Q: What does r²SCAN give for a Si dopant on a Te site in ZnTe (space group #216) (charge state -2)?
A: The distance from Si to Zn (the 4 nearest Zn) is 2.32 Å and the stretching force constant between Si and Zn (the 4 nearest Zn) is 7.4 eV/Å².